First-principles data

single-layer GaSe stacked on polar single-layer Al2Se3 with the α-In2Se3 structure (1×1 top layer, 1×1 polar bottom layer strained to fit, its intrinsic dipole pointing to GaSe above its fourfold side) was studied in r2SCAN+rVV10 (remark: not checked against measurements), where its conduction band offset of GaSe relative to the polar layer equals -0.585 eV and its conduction band edge Ec of GaSe with respect to the vacuum level beneath the polar layer equals -5.407 eV.